Simulation summary

Q: What does r²SCAN+rVV10 give for a bilayer of GaSe-type GaInSe2 (Se-Ga-In-Se from the bottom) on GaSe-type GaInSe2 (Se-In-Ga-Se from the bottom) in AbbA BaaB stacking (atomic planes listed from the bottom, A/B/C for anions and a/b/c for cations) (remark: not checked against measurements; rough, as the fitted sliding curve is poor)?
A: The interlayer shear mode of rigid layers is 12.4 cm-1.